Computed values

Calculations on La$_4$AsSe$_3$ in No. 139 with r2SCAN+rVV10 yield a bulk modulus of 75 GPa.

Calculations on Sr$_2$PdZn in No. 160 with r2SCAN+rVV10 yield a bulk modulus of 27 GPa.

With r2SCAN+rVV10, we obtain for K6BaBr8 in Fm-3m a bulk modulus of 14 GPa.

Calculations on Sr$_2$Pd$_4$Ge$_3$Bi in No. 115 with r2SCAN yield a bulk modulus of 88 GPa.

With r2SCAN, we obtain for Cr$_3$TaS$_8$ in No. 166 a bulk modulus of 51 GPa.

With r2SCAN, we obtain for SrIr$_2$P$_2$ in No. 154 a bulk modulus of 143 GPa.

Calculations on Sc$_6$Ni$_5$Ga in No. 65 with r2SCAN yield a bulk modulus of 111 GPa.

Calculations on Sc$_4$PtZn$_3$ in No. 47 with r2SCAN yield a bulk modulus of 95 GPa.

With r2SCAN, we obtain for Zr$_2$RuGa$_8$ in No. 123 a bulk modulus of 113 GPa.

Calculations on KSmP$_4$O$_{12}$ in No. 15 with r2SCAN yield a bulk modulus of 34 GPa.

Calculations on CaYIn in No. 194 with r2SCAN yield a bulk modulus of 45 GPa.

Calculations on SrAu$_2$Ga$_2$ in No. 129 with r2SCAN yield a bulk modulus of 78 GPa.

With r2SCAN, we obtain for TiMnIrSi in No. 216 a bulk modulus of 258 GPa.

With r2SCAN, we obtain for LaLu$_3$S$_6$ in No. 11 a bulk modulus of 79 GPa.

With r2SCAN, we obtain for KNO$_2$ (potassium nitrite) in No. 14 a bulk modulus of 14 GPa.

With r2SCAN+U, we obtain for orthorhombic neodymium orthoferrite a bulk modulus of 184 GPa.

Calculations on ErRh2Si2 in I4/mmm with r2SCAN yield a bulk modulus of 171 GPa.

With r2SCAN+rVV10, we obtain for Cr$_2$SbTe$_6$ in No. 162 a bulk modulus of 48 GPa.

With r2SCAN, we obtain for Ca$_3$Mg$_7$In$_4$ in No. 12 a bulk modulus of 38 GPa.

Calculations on Ba3Pt2Sn7 in Cmmm with r2SCAN yield a bulk modulus of 56 GPa.

With r2SCAN, we obtain for LiIrF$_6$ in No. 148 a bulk modulus of 21 GPa.

Calculations on Y3Ga3Ge in Imm2 with r2SCAN yield a bulk modulus of 78 GPa.

With r2SCAN, we obtain for NaMnP in P4/nmm a bulk modulus of 45 GPa.

With r2SCAN, we obtain for BaAuIn$_2$Ga in No. 107 a bulk modulus of 56 GPa.